Calculated properties

hexagonal C3MoW3 [P63mc, no. 186], start: r²SCAN
functional: G0W0 from r²SCAN
G0W0 quasiparticle lifetime of electrons 2 eV above the Fermi level: 10.3 fs
G0W0 electron inelastic mean free path at 2 eV: 5.2 nm
inelastic lifetime τ of 2 eV holes in the G0W0 approximation: 7.4 fs
G0W0 hole inelastic mean free path at 2 eV: 1.5 nm
G0W0 electron inelastic mean free path at 5 eV: 0.8 nm

TaC [P63/mmc]
functional: G0W0 from r²SCAN
G0W0 quasiparticle lifetime of electrons 2 eV above the Fermi level: 10.9 fs
G0W0 electron inelastic mean free path at 2 eV: 6.1 nm
G0W0 electron inelastic mean free path at 5 eV: 1.1 nm
inelastic lifetime τ of 2 eV holes in the G0W0 approximation: 10.6 fs
G0W0 hole inelastic mean free path at 2 eV: 6.0 nm

hexagonal N4Ta3W [P-6m2, no. 187]
functional: G0W0 from r²SCAN
G0W0 quasiparticle lifetime of electrons 2 eV above the Fermi level: 6.7 fs
G0W0 electron inelastic mean free path at 2 eV: 2.7 nm
G0W0 electron inelastic mean free path at 5 eV: 0.7 nm
inelastic lifetime τ of 2 eV holes in the G0W0 approximation: 16.9 fs
G0W0 hole inelastic mean free path at 2 eV: 5.9 nm

ZrPd5Si [P4/mmm]
functional: G0W0 from r²SCAN
G0W0 quasiparticle lifetime of electrons 2 eV above the Fermi level: 8.4 fs
G0W0 electron inelastic mean free path at 2 eV: 3.4 nm
G0W0 electron inelastic mean free path at 5 eV: 1.4 nm
inelastic lifetime τ of 2 eV holes in the G0W0 approximation: 20.6 fs
G0W0 hole inelastic mean free path at 2 eV: 5.8 nm

rhombohedral Rh4ScZn3 [R-3m, no. 166]
functional: G0W0 from r²SCAN
G0W0 quasiparticle lifetime of electrons 2 eV above the Fermi level: 8.6 fs
G0W0 electron inelastic mean free path at 2 eV: 4.2 nm
G0W0 electron inelastic mean free path at 5 eV: 1.8 nm
inelastic lifetime τ of 2 eV holes in the G0W0 approximation: 3.2 fs
G0W0 hole inelastic mean free path at 2 eV: 0.6 nm

orthorhombic Au6CdY2 [Immm, no. 71]
functional: G0W0 from r²SCAN
G0W0 quasiparticle lifetime of electrons 2 eV above the Fermi level: 9.5 fs
G0W0 electron inelastic mean free path at 2 eV: 3.9 nm
G0W0 electron inelastic mean free path at 5 eV: 0.8 nm
inelastic lifetime τ of 2 eV holes in the G0W0 approximation: 8.4 fs
G0W0 hole inelastic mean free path at 2 eV: 4.7 nm

TiAg2 [P-3m1]
functional: G0W0 from r²SCAN
G0W0 quasiparticle lifetime of electrons 2 eV above the Fermi level: 2.7 fs
G0W0 electron inelastic mean free path at 2 eV: 0.9 nm
G0W0 electron inelastic mean free path at 5 eV: 0.9 nm
inelastic lifetime τ of 2 eV holes in the G0W0 approximation: 3.0 fs
G0W0 hole inelastic mean free path at 2 eV: 2.3 nm

tetragonal C2NTi6 [P42/mnm, no. 136]
functional: G0W0 from r²SCAN
G0W0 quasiparticle lifetime of electrons 2 eV above the Fermi level: 5.1 fs
G0W0 electron inelastic mean free path at 2 eV: 0.9 nm
G0W0 electron inelastic mean free path at 5 eV: 0.2 nm
inelastic lifetime τ of 2 eV holes in the G0W0 approximation: 3.4 fs
G0W0 hole inelastic mean free path at 2 eV: 1.1 nm